First-principles data

CaMg14Zr (P4/mmm) by DFT-r2SCAN -> interband ε2 (3 eV) 7.1, interband ε2 (5 eV) 1.4
MnCoIrGa (F-43m) by DFT-r2SCAN -> interband ε2 (3 eV) 19, interband ε2 (5 eV) 9.3
gamma-TiAl (P4/mmm) by DFT-r2SCAN -> interband ε2 (0.5 eV) 75, interband ε2 (0.75 eV) 32, interband ε2 (1 eV) 21, interband ε2 (1.25 eV) 19, interband ε2 (1.5 eV) 19, interband ε2 (2 eV) 17
Zr4TiRh5 (P4/mmm) by DFT-r2SCAN -> interband ε2 (0.5 eV) 76, interband ε2 (0.75 eV) 37, interband ε2 (1 eV) 26, interband ε2 (1.25 eV) 23, interband ε2 (1.5 eV) 18, interband ε2 (2 eV) 14
Ca2Ag2Au15 (R-3m) by DFT-r2SCAN -> interband ε2 (0.5 eV) 96, interband ε2 (0.75 eV) 29, interband ε2 (1 eV) 21, interband ε2 (1.25 eV) 16, interband ε2 (1.5 eV) 19, interband ε2 (2 eV) 6.5
Mg3AgGa4 (Immm) by DFT-r2SCAN -> interband ε2 (0.5 eV) 114, interband ε2 (0.75 eV) 81, interband ε2 (1 eV) 45, interband ε2 (1.25 eV) 32, interband ε2 (1.5 eV) 27, interband ε2 (2 eV) 23
Mg2Ir2PdZn5 (P4/mbm) by DFT-r2SCAN -> interband ε2 (0.5 eV) 93, interband ε2 (0.75 eV) 60, interband ε2 (1 eV) 33, interband ε2 (1.25 eV) 27, interband ε2 (1.5 eV) 20, interband ε2 (2 eV) 12
MnVS4 (P2/m) by r2SCAN+rVV10 -> interband ε2 (3 eV) 8.6, interband ε2 (5 eV) 8.1